DFT results

SG4 predicts that BaSrSi(100) in Pnma (16.8-Å-thick slab) has an electron affinity (EA) of 1.60 eV.
PBEsol predicts that ordered Cd₀.₇₅Hg₀.₂₅S₀.₇₅Se₀.₂₅(010) in Cm (10.4-Å-thick slab) has an electron affinity (EA) of 4.51 eV.
LDA predicts that a sheet of C3NH5Br in P-1 (2 layers) has an electron affinity (EA) of 3.06 eV.
r²SCAN gives Mg₂AgGaSe₄(100) in I4̄2m (8.9-Å-thick slab) an electron affinity (EA) of 4.57 eV.